Simulation summary

r2SCAN run on ZrN (zirconium nitride) (No. 225), Cl diffusing interstitially, in its stable configuration Cl displaces N and occupies its site, at the highest-energy transition state for 3D diffusion, Cl coordinated by 4 Zr and 4 N, host N off its regular sites finished: minimum Cl-Zr distance = 2.28 Å, minimum Cl-N distance = 2.28 Å, distance from Cl to the nearest ideal N lattice site (vacant) = 1.30 Å